Simulation summary

crystal	case	theory	net spin within the atom's Voronoi cell [electrons]
silicon	Zn_Si-O_i, charge -1, spin 1/2, about Cs symmetry, nucleus: Si with 4 Si at 2.36 to 2.37 Å, 5.56 Å from the atom with the most spin	PBEsol on HSE06 geometries	0.053
monoclinic hafnium oxide	O_i, charge +1, spin 1/2, about C1 symmetry, nucleus: Hf with 7 O at 2.04 to 2.29 Å, 3.58 Å from the atom with the most spin	DD-PBE0 on HSE06 geometries	-0.003